Within rSCAN, intermetallic AgCuPtSn (F-43m) is found to have a calculated band gap of 0.00 eV.
ZrTi2N3 (Cmmm) was studied in DFT (PBEsol), where its calculated density equals 6.167 g/cm3, its average nearest-neighbor distance ⟨dNN⟩ equals 2.131 Å, its lattice constant a equals 4.354 Å, its unit-cell edge length b equals 13.03 Å and its unit-cell parameter c equals 4.346 Å.
Within PET-OMat-S (machine-learned potential), intermetallic La2Co3Cu3 (Pmmm) ((001) biaxial strain, ε = +1.2%) is found to have a volume of 16.2 Å³/atom.
manganese(II) iodide (P4/mmm) was studied in MACE-MPA-0 (machine-learned potential) (remark: not the ground state; doubtful: it includes the strain energy of another functional's geometry), where its heat of formation equals -0.27 eV per atom. In the lab, MnI2 (P-3m1) shows a formation enthalpy of -242.8 kJ/mol, or -0.8388 eV/atom (298 K).
Within DFT (PBEsol), the zirconium titanium silicide ZrTiSi2 (Pmc21) is found to have a calculated band gap of 0.00 eV.
GeGa2Te4 (R-3m) (-1.5% uniaxial strain along [0001]) was studied in DFT (PBE), where its density of states within about 0.2 eV of the Fermi energy equals 0.415 states/eV per atom.
AgHgPS3 (Cc) was studied in DFT (r2SCAN), where its calculated density equals 5.457 g/cm3, its average nearest-neighbor distance ⟨dNN⟩ equals 2.244 Å, its lattice constant a equals 6.500 Å, its unit-cell edge length b equals 11.19 Å, its unit-cell parameter c equals 7.848 Å and its cell angle beta (conventional cell) equals 111.8 °.
Within SevenNet-l3i5 (machine-learned potential), the tin silicide SnSi11 (R3) ((0001) biaxial strain, ε = +4.5%) is found to have a strain-induced change in total energy of 40.69 meV per atom and an average in-plane stress (σxx + σyy)/2 (tensile > 0) of 6.251 GPa.